surface reaction CH3CH2I(ads) → CH2CH2I(ads) + H(ads) on Rh(111) precovered with 1.9 ethylcyclopentadienyl groups per nm², lateral cell area: 1.57 nm²; harmonic transition-state theory on r2SCAN+rVV10//rev-vdW-DF2 (remark: the same calculation in rev-vdW-DF2 missed its lab check on clean surfaces' barriers; the barrier may be too high, as the path starts above the reactants' lowest state; only an estimate, as no saddle converged; the slab's lower magnetic state isn't used; may be too fast, as any rise to the separated fragments isn't counted; a reactant or product has no intact minimum; further bonds break past the saddle); 200 °C forward rate constant, log10(k/s⁻¹): 4.2; 300 °C forward rate constant, log10(k/s⁻¹): 5.7; 400 °C forward rate constant, log10(k/s⁻¹): 6.7
HCOOH(a) → CHOH(a) + O(a) on Ru(0001) precovered with 2.9 trimethylenemethane/nm², 1.02 nm² cell, tmm: trimethylenemethane; harmonic transition-state theory on RPBE//rev-vdW-DF2 (remark: the barrier may be too high, as the path starts above the reactants' lowest state; the reactant is unbound in this method, so this means little); 200 °C forward rate constant, log10(k/s⁻¹): 2.4; 300 °C forward rate constant, log10(k/s⁻¹): 4.3; 400 °C forward rate constant, log10(k/s⁻¹): 5.6